Calculated properties

We ran rev-vdW-DF2 on an ordered monolayer of the phosphonic acid C18H39O3P (R-PO(OH)2 → RPO3H* + ½ H2, R = octadecyl) on bare Al(111) (4.84 molecules per nm², 1 per cell) (remark: not checked against measurements) and found that its work function of the uncoated surface is 4.32 eV.